r²SCAN on HSE06 geometries run on carbon (space group Fd-3m, No. 227), point defect Ag_C, charge +1, spin 1, about C3v symmetry, nucleus: C with 4 C at 1.51 to 1.56 Å and 1 Ag at 2.50 Å, 1.51 Å from the atom with the most spin, mean of 3 alike (remark: in a test radical the isotropic part was over 25% off the all-electron value) finished: isotropic ¹³C hyperfine coupling a = -7.81 MHz, axial ¹³C hyperfine coupling b (A∥ = a + 2b) = 0.62 MHz
DFT-HSE06 run on 4H-SiC (space group P63mc), Mg on Si's site next to P on C's site, 4H polytype, charge +1, spin 1, on the quasi-cubic site of C and the quasi-cubic site of Si, about Cs symmetry, nucleus: C with 4 Si at 1.87 to 1.90 Å, 2.85 Å from the atom with the most spin, mean of 2 alike finished: isotropic ¹³C hyperfine coupling a = 5.67 MHz, axial ¹³C hyperfine coupling b (A∥ = a + 2b) = 2.77 MHz, net spin on the atom (in its Voronoi cell) = 0.049 electrons, net s spin on the atom (in its PAW sphere) = 0.003 electrons, net p spin on the atom (in its PAW sphere) = 0.029 electrons